Simulation summary

Task: estimate the r²SCAN result for Rb4AuBr3 (Cmmm, No. 65).
Answer: static dielectric constant ε_0 5

Task: estimate the r2SCAN+D3(BJ) result for InBNAs (Amm2, No. 38).
Answer: hole effective mass (harmonic mean over directions) 0.252 mₑ